Simulation summary

Compound, Symmetry, System, Method, Remark, Result
one Ag adatom at the triangular-microfaceted B step of the Ru(0001) surface, -, -, transition-state theory on r²SCAN+rVV10 with PBEsol's prefactor, this method missed its lab check on barriers; the slab's magnetism may be an artefact, rate per path of descending the step by a hop (25 °C) 330 s⁻¹; rate per path of descending the step by a hop (100 °C) 27000 s⁻¹; rate per path of descending the step by a hop (250 °C) 4.2e+06 s⁻¹; rate per path of descending the step by a hop (400 °C) 6.9e+07 s⁻¹
amorphous indium-gallium oxide (2:1 In:Ga), -, "O atom (bonded to 2 In and 1 Ga at 1.88 to 2.13 Å), quenched, defect-free, sample ID 6", HSE06 on r²SCAN geometries, such values missed their lab check; a learned potential made the glass, quadrupole coupling C_Q of ¹⁷O 3.99 MHz
Al1 Sc1, #221, "vacancy-mediated sodium diffusion, on the Sc sublattice, in a pair with one Sc vacancy", RPBE on r²SCAN geometries, "not checked against measurements; the whole cell distorts, so it may depend on the cell's size; an upper bound; activation energies built on it missed their lab check", migration barrier (in all three dimensions) 1.50 eV; top of the highest hop in which the guest moves (above the lowest guest-vacancy pair) 1.01 eV
a Si dangling bond (backed by three Si) near the interface of Al2O3 on Si(001), -, "0.9 Å into the Si from interface 1, the upper (001) face of Si against Al2O3, total charge -1, reaction: Si-H + H in a bond of the channel → bare Si + H2", r²SCAN, one path at one site in one model; the bonds that change differ from those named; the products have a lower arrangement; the same calculation in HSE06 missed its lab check, "energy of the final state relative to the neutral dangling bond alone, H2 in the gas and an electron at the conduction edge of Si 0.24 eV"
H interstitial close to the Si(001)/HfSiO₄ interface, -, "0.1 Å into the Si from interface 1, the upper (001) face of Si against HfSiO4, bonded to 1 O at charge +1, bonded to 1 Si at charge -1", HSE06, one site in one model; includes a wider rearrangement of the stack; not converged with the cell's size; its depth differs with its charge; this method missed its lab check, transition level above valence band of Si (+1/-1) 1.04 eV; transition level below conduction band of Si (+1/-1) 0.09 eV; transition level above valence band of amorphous HfSiO4 (+1/-1) 3.80 eV; transition level below conduction band of amorphous HfSiO4 (+1/-1) 2.10 eV
gas-phase dissociation Hf(NMe2)3(OAc) → Hf(NMe2)3 + OAc, -, -, B2GP-PLYP-D3(BJ)//ωB97X-D3(BJ), not checked against measurements, bond dissociation energy at 0 K 5.95 eV
dinickel silicide, #62, "freestanding 0.37 nm thick membrane with (010) surface orientation, made, at 300 K, for charge transport in the [001] direction in a slab of 2 atomic planes", RPBE on rescaled r²SCAN geometries, not checked against measurements, ballistic conductance per width (Fermi level shifted by -0.2 eV) 4.89 G₀/nm; ballistic conductance per width (Fermi level shifted by -0.1 eV) 4.86 G₀/nm; ballistic conductance per width (Fermi level shifted by +0.1 eV) 4.92 G₀/nm; ballistic conductance per width (Fermi level shifted by +0.2 eV) 4.31 G₀/nm
As vacancy near the Al₂O₃/GaAs(001) interface with As termination, -, "6.5 Å into the GaAs from interface 1, the upper As-terminated (001) face of GaAs against Al2O3, at a site bonded to 4 Ga", HSE06, one site in one model; one charge is only metastable; this method missed its lab check; includes rebonding, vertical level above valence band of GaAs (charge +2 to +1) 0.41 eV; relaxation energy after the vertical transition (charge +2 to +1) 0.78 eV; mass-weighted displacement ΔQ between the charge states (+2/+1) 10.5 amu^½ Å
amorphous Ga₂O₃, -, "Ga atom (bonded to 4 O; 3.62 Å from the defect) at an O vacancy (charge 0; the missing O was bonded to 3 Ga; nearest metals Ga at 1.4 Å, Ga at 1.7 Å, Ga at 2.3 Å, Ga at 3.0 Å and Ga at 3.6 Å)", LAK on r²SCAN geometries, such values missed their lab check; a learned potential made the glass, quadrupole coupling C_Q of ⁷¹Ga -21.0 MHz
single copper adatom on Al(111) whose surface layer is a quarter Ga, -, -, transition-state theory on PBEsol with r²SCAN+rVV10's prefactor, "not checked against measurements; the adatom is metastable, as it's lower once it enters or rearranges the surface; the added element's arrangement is assumed; the prefactor is assumed, and may be tenfold off; only a scale, as the barrier is under 3 kT", rate per path of exchange with a surface atom (400 °C) 2e+11 s⁻¹
polar orthorhombic hafnium oxide, #29, "scandium–silicon complex (Sc_{Hf}–Si_{Hf}), charge 0, spin 1/2, about C1 symmetry, nucleus: Si with 6 O at 1.77 to 1.87 Å, part of the defect, 1.77 Å from the atom with the most spin", r²SCAN on HSE06 geometries, "a lower, rearranged state exists; the electron may be partly the host's own", net spin on the atom (in its Voronoi cell) -0.013 electrons
rhodium, #225, "ledge along [11̄2] on the (110)-oriented surface, no reconstruction, monolayer-high, from the (11 9 1̄) vicinal surface with 10.9 Å wide terraces", LDA on rescaled PBEsol geometries, the same calculation in r2SCAN+rVV10 missed its lab check, step formation energy per period 302 meV; step formation energy per length 65.7 meV/Å
a-VSi₂, -, "melt-quenched, FM initial guess, ions held fixed", r²SCAN + Kubo-Greenwood on PBEsol geometries, "the same calculation in PBEsol missed its lab check on glasses; such Si-rich glasses come out far too low; some moments ended antiparallel, which may not be the lowest order; not fully relaxed; this functional tends to overestimate metals' moments; a learned potential made the glass", residual resistivity of one spin channel alone (spin parallel to the starting moments) 480 μΩ cm; residual resistivity of one spin channel alone (spin antiparallel to the starting moments) 410 μΩ cm
first transition state in the aqueous cleavage of the Si-O bond of SiF-O at a bridgehead of the cage Si(OSiH2O)3SiH (a cluster model of SiO2) by HF2⁻, -, "3 further explicit waters, etchant at 1 mol/L, associative path; at this point: Si-F forms", ωB97M-V/SMD//B3LYP-D4, -, Si-O Wiberg bond order (bond to the leaving group) 0.65; intrinsic atomic orbital charge on the central Si 1.96 e; intrinsic atomic orbital charge on the leaving O -1.02 e; Si-F Wiberg bond order (forming bond) 0.21
4H-silicon carbide, -, "fluorine–germanium complex (F_{C}–Ge_{Si}), 4H polytype, charge +1, on the C site with 4 Si at 1.89 Å and the Si site with 4 C at 1.89 to 1.90 Å, atom: Ge with 3 C at 1.95 to 2.05 Å, part of the defect", r²SCAN, -, Bader charge of Ge (ground state) 1.03 e
amorphous gallium-zinc oxide (1:2 Ga:Zn), -, "Ga atom (with a share of the trapped electrons; neighbours O at 1.83, 1.89 and 1.90 Å; nearest metal Zn at 2.58 Å; 1.59 Å from the defect) at an O vacancy (charge 0; the missing O was bonded to 1 Ga and 2 Zn; nearest metals Zn at 1.3 Å, Ga at 1.6 Å, Zn at 1.7 Å, Zn at 3.4 Å and Ga at 3.5 Å)", r²SCAN, a learned potential made the glass, gain of s electrons in the atom's sphere (relative to the same atom without the defect) 0.05
the aqueous cleavage of the Si-O bond of Si(OSiH3)F2-OSiH3 (a cluster model of SiO2) by OH⁻, -, "6 further explicit waters, etchant at 1 mol/L, associative path", r²SCAN-D4/SMD//B3LYP-D4, this method missed its lab check; the change with temperature is unreliable, "log10 of the Eyring rate per bond in s⁻¹ (80 °C, 1 mol/L of etchant) 4.1"
CH₃C(CH₃)CH₃(ads) on Si-terminated t-WSi₂(112) with preadsorbed Si (14.5 nm⁻²), -, supercell area of 1.24 nm², rev-vdW-DF2, the surface itself rearranges; the layer rearranges into a lower form than its reference; an adsorbed state may be short-lived; the search may have missed a lower arrangement of the layer, shortest bond from adsorbate C to surface Si 1.93 Å; longest C-C bond length within the adsorbate 1.54 Å
amorphous gallium-zinc oxide (5:1 Ga:Zn), -, "O atom (bonded to 3 Ga at 1.87 to 1.89 Å), quenched, defect-free, sample ID 5", r²SCAN, such values missed their lab check; a learned potential made the glass, quadrupole coupling C_Q of ¹⁷O 5.85 MHz; field-gradient asymmetry η 0.20
a parallel bilayer of CdCl2 on SnSe2 in AbC AbC stacking, -, "sites lettered from the bottom, anions in capitals, strained to a common lattice", r²SCAN+rVV10, not checked against measurements, valence band maximum relative to the vacuum above (at 0.25 of the way from Γ to M) -6.267 eV; share of the valence band maximum on layer 1 from the bottom 100 %; share of the valence band maximum on layer 2 from the bottom 0.00 %; conduction band minimum relative to the vacuum above (at M) -5.153 eV; share of the conduction band minimum on layer 1 from the bottom 99 %; share of the conduction band minimum on layer 2 from the bottom 1 %
C, P63/mmc, "(11-20) surface, graphitic structure, 16.0 Å slab, relaxed in the 1×1 cell, cut between atomic planes 1.23 Å apart, for the C atom 2.09 Å below the outermost atom", r²SCAN+rVV10, "may depend on the slab's thickness; the clean faces are a reconstruction, which may need heat to form", outward displacement from the bulk site 0.01 Å; lateral displacement from the bulk site 0.25 Å; Bader charge 0.02 e; shortest C-C distance 1.398 Å
Si₃₆O₇₅H₆ model of amorphous SiO₂ with a 1:6 OH-to-Si ratio, -, "reaction Si-OH + CH3OH → Si-OCH3 + H2O of one molecule with one Si-OH bond, at one 1.61 Å bond picked as typical, with the attacked Si bonded to 4 O, and the leaving O to 1 H and 1 Si at an angle of 123° to the bond, in the product", r²SCAN+rVV10, the glass is a bond-switching model, Bader charge of the attacked Si 3.26 e; Bader charge of the molecule's O -1.40 e
the reaction Ir(C2H4)2(acac)* → Ir(CH3C(O)CC(CH3)O)(C2H4)2* + H* on Ir(111) precovered with 7.4 Si per nm², -, "1.61 nm² cell, acac: acetylacetonate", harmonic transition-state theory on rev-vdW-DF2, "this method missed its lab check on clean surfaces' barriers; may be too fast, as any rise to the separated fragments isn't counted", log10 of the forward rate constant in s⁻¹ (200 °C) -0.5; log10 of the forward rate constant in s⁻¹ (300 °C) 1.8; log10 of the forward rate constant in s⁻¹ (400 °C) 3.4; log10 of the reaction probability per collision from the gas (300 °C) 0.0
gas-phase proton-transfer reaction TaBr₃Cl₂ + HCl → TaBr₂Cl₃ + HBr, -, -, transition-state theory with Eckart tunneling on PW6B95-D3(BJ)//ωB97X-D3(BJ), the same calculation in ωB97M-V missed its lab check on rates, "log10 of the rate constant in cm³ molecule⁻¹ s⁻¹ (100 °C, high-pressure limit) -15.5; log10 of the rate constant in cm³ molecule⁻¹ s⁻¹ (200 °C, high-pressure limit) -15.0; log10 of the rate constant in cm³ molecule⁻¹ s⁻¹ (300 °C, high-pressure limit) -14.6; log10 of the rate constant in cm³ molecule⁻¹ s⁻¹ (400 °C, high-pressure limit) -14.3"